Computed values

Q: What does r²SCAN+rVV10 give for Mo3Ir3Si (P6_3/m)?
A: The net magnetic moment μ is 0.00 Bohr magnetons per atom.